Calculated properties

Calculations on CsVBr3 (P63/mmc) (+3% biaxial strain in the (0001) plane, other dimensions held) with GGA-PBEsol yield a magnetic moment of 0.6 μB/atom.
Calculations on FeNi2O3 (P-3m1) with r²SCAN yield a magnetic moment of 1.3 μB/atom.
Calculations on MnFeNi2 (No. 25) (under uniaxial strain of -3.6% in the [100] direction) with SCAN (remark: doubtful: the result may owe much to the strain of another method's geometry) yield a magnetic moment of 1.7 μB/atom.
Calculations on VMoN2 (R-3m) (on the lattice of ZrMoN2) with WC yield a magnetic moment of 0.4 μB/atom.
Calculations on TiSTe (P-6m2) with GGA-PBEsol yield a magnetic moment of 0.0 μB/atom.
With GGA-PBEsol, we obtain for MnCoNi2 (No. 47) (under uniaxial strain of -0.5% in the [100] direction) a magnetic moment of 0.0 μB/atom.
Calculations on Ru2RhCo (Pmm2) (+3% biaxial strain in the (001) plane, other dimensions held) with r²SCAN yield a magnetic moment of 0.0 μB/atom.
With SCAN, we obtain for Hf2TiVN4 (No. 65) (-1% biaxial strain parallel to (001)) (remark: doubtful) a magnetic moment of 0.2 μB/atom.
With GGA-PBE, we obtain for Cu3Au-type MnNi3 (under uniaxial strain of -2% in the [111] direction) a magnetic moment of 1.2 μB/atom. Experiment gives unstrained Ni0.75Mn0.25 (Pm-3m) a saturation moment per atom of 1.02 μB (atomically ordered).
With GGA-PBEsol, we obtain for Sr2ZrRuO6 (No. 123) a magnetic moment of 0.2 μB/atom.
Calculations on RhCo (No. 187) (-1% biaxial strain parallel to (0001)) with MS2 yield a magnetic moment of 1.3 μB/atom.
Calculations on CdMn2ZnSe4 (No. 6) with GGA-PBEsol (remark: not the ground state) yield a magnetic moment of 1.2 μB/atom.
Calculations on hetaerolite (zinc manganese oxide) (under uniaxial strain of +2.4% in the [001] direction) with PBE+U (remark: not the ground state) yield a magnetic moment of 1.1 μB/atom.
Calculations on ordered ReSe1.5Te0.5 (No. 156) (using the W2Se3Te cell parameters) with PBE+D3(BJ) yield a magnetic moment of 0.1 μB/atom.
With GGA-PBEsol, we obtain for FeOsBi2I2 (P2/m) (+3% biaxial strain in the (100) plane) (remark: doubtful) a magnetic moment of 0.2 μB/atom.
With GGA-PBEsol, we obtain for L12 Pt3Fe (remark: not the ground state) a magnetic moment of 1.1 μB/atom. As measured, Pt3Fe (disordered fcc, Fm-3m) has a saturation moment per atom of 1 μB (disordered by cold working, low temperature).